First-principles data

| crystal | symmetry | case | theory | remark | result |
|---|---|---|---|---|---|
| [Mo(OH)(H2O)5]2+ in water | - | octahedral coordination, spin quartet | ωB97M-V/SMD//B3LYP-D4 with no outer waters | - | HOMO energy -8.448 eV; E(LUMO) (may correspond to a diffuse state) 0.310 eV; solvation energy from a continuum solvent model -969.6 kJ/mol; dipole moment relative to the centre of mass 10.19 D |
| gas-phase reaction WH2F2⁻ → WHF2⁻ + H | - | - | ωB97M-V//ωB97X-D3(BJ) | not checked against measurements; a ground state's spin is unsure | dissociation energy at 0 K 2.74 eV |
| triclinic ordered GeSe0.75S0.25 | P-1 | B_i, ordered alloy, chemical potentials referenced to the elemental phases | r2SCAN+rVV10 with HSE06 band edges | a lower state may be missing; not checked against measurements | defect formation energy at mid-gap 2.06 eV; thermodynamically stable charge state at EF = E_VBM + Eg/2 1 e |
| Si-Br bond cleavage in Si(SiH3)3-Br (cluster model of halogen-etched Si) by aqueous OH⁻ | - | microsolvated by 3 additional H2O, c(etchant) = 1 mol/L, direct path without an adduct | PBE0-D3(BJ)/SMD//B3LYP-D4 | this method missed its lab check; the change with temperature is unreliable; rough, as its top isn't a saddle | log10(k_Eyring/s⁻¹) per bond at 80 °C with 1 mol/L etchant 4.7 |